Crystal  Symmetry  Case  Theory  Remark  Work function [eV]
Cu5Pd4(001)  Immm  10.6 Å film  r2SCAN+SOC  -  4.9
AuPt2Te3(0001)  P-3m1  5.1 Å film  optB88-vdW  doubtful  5.1
IrNiCuAl  -  (110) film, about 8 Å thick  DFT-PBEsol  -  5.0
AlTi2O5(001)  Cmcm  9.7 Å film  r2SCAN+D3(BJ)  -  3.1
Zn2Ag2Ca(100)  I4/mmm  4.1 Å film  DFT-HSE06  -  3.6
In4RuLa(001)  Pmma  22.2 Å film  N12  -  3.0
HfRhPtIn  I-4m2  (100) surface, 4.2 Å film  DFT-r2SCAN  -  4.2
Ni3Sr2  -  film with its surfaces parallel to the (100) planes, about 8 Å thick  DFT-PBEsol  -  2.8
NiThSi(110)  I4_1md  7.1 Å film  DFT (LDA)  -  3.8
Ti2NbCN2  I4mm  (100) surface, 4.6 Å film  DFT-PBEsol  -  3.7
Ag8Au(110)  I4/mmm  18.2 Å film  v2-sregTM  -  4.3
CaAs2  P21/m  (010) surface, 3.8 Å film  DFT-PBEsol  -  3.8
GeBiGaTe4  C2/m  isolated sheet, 1 layer  DFT (LDA)  doubtful  5.0
Pt2Pd5  C2/m  (001) surface, 12.2 Å film  DFT-HSE06  -  4.9
Zn2Fe(001)  I4_1/amd  10.9 Å film  HSEsol  doubtful  4.4
In3NiPd(10-10)  P-3m1  11.5 Å film  DFT-PBEsol  -  4.5
Na2IrO4  C2/m  (001) surface, 5.2 Å film  DFT-PBEsol  -  4.3
Mo3NbTa2(110)  P4/mmm  4.5 Å film  DFT-PBEsol  -  4.6
Zr4AsN2S(11-20)  P-6m2  5.1 Å film  DFT-r2SCAN  -  3.5
V3Ti(001)  Cmcm  10.5 Å film  DFT-r2SCAN  -  4.6
UPt3  P63/mmc  (0001) surface, 7.4 Å film  DFT-PBEsol  -  4.5
Au2Ca4Sr(100)  P2_1/m  7.6 Å film  DFT-HSE06  -  3.0
SnRu2U2(100)  P4/mbm  7.5 Å film  r2SCAN+SOC  -  3.3
Fe2EuSi2(101)  I4/mmm  10.9 Å film  DFT-PBEsol  -  4.7